First-principles data

TaMo3Se7Cl (P1, No. 1), mid pair by PET-MAD-S 1.6 (machine-learned potential) (remark: doubtful: it includes the strain energy of another functional's geometry) => pair interaction energy E_int (negative values indicate attraction) 0.299 eV
spinel Mg2GeO4, Cd_Mg defect, 1/16 substitution by r2SCAN+rVV10 => substitutional energy 4.31 eV